Crystal	Space group	Method	Remark	Energy of formation [eV/atom]
InGa3As2Sb2	R3m, No. 160	BEEF-vdW	doubtful: it includes the strain energy of another functional's geometry	-0.16